DFT results

1. monoclinic Ag₃K₂CsC₆ (C2/m): r2SCAN+rVV10 (remark: doubtful: it includes the strain energy of another functional's geometry) mixing energy relative to CsAgC₂ and KAgC₂ in the P4/mmm structure 16.57 meV/atom